Simulation summary

Calculations on TaOI2Br in C2/m with r2SCAN+rVV10 yield an average electron effective mass of 4.90 m0.
Calculations on Nb3TiO2Cl7 in C2/c with r2SCAN+U yield an average electron effective mass of 6.90 m0.
Calculations on V3In2Cl8 in C2/m with r2SCAN+U+rVV10 yield an average electron effective mass of 2.50 m0.
Calculations on ZnCoRbH6 in P312 with r2SCAN yield an average electron effective mass of 1.60 m0.
With r2SCAN, we obtain for PrCe2Na3S6 in C2/m an average electron effective mass of 1.40 m0.
With r2SCAN+rVV10, we obtain for SrMg2Sb2 in P-3m1 an average electron effective mass of 0.33 m0.
Calculations on GaYNa2Cl6 in R3 with r2SCAN+rVV10 yield an average electron effective mass of 2.80 m0.
With r2SCAN+rVV10, we obtain for PuTl2BrCl4 in R-3m an average electron effective mass of 25.00 m0.